HSE06 on r²SCAN geometries predicts that an O atom (bonded to 1 In and 2 Ga; 2.12 Å from the defect) at an O vacancy (charge +2; the missing O was bonded to 1 In, 2 Ga and 1 Zn; nearest metals Ga at 1.9 Å, Ga at 2.2 Å, Zn at 2.3 Å, In at 2.7 Å and Ga at 3.0 Å) in amorphous oxide with a metal composition of In:Ga:Zn = 2:3:1 (remark: such values missed their lab check; a learned potential made the glass) has a quadrupole coupling C_Q of ¹⁷O of 6.45 MHz.